Computed values

| Crystal | Case | Functional | c-axis longitudinal speed of sound under open-circuit conditions [km/s] |
|---|---|---|---|
| Al0.75Sc0.25N (wurtzite), Ca content 4.17% and Hf content 4.17% of cation sites | no applied stress, one SQS realization with cell contents Al32Sc12Hf2Ca2N48 | HSE06 hybrid DFT | 8.55 |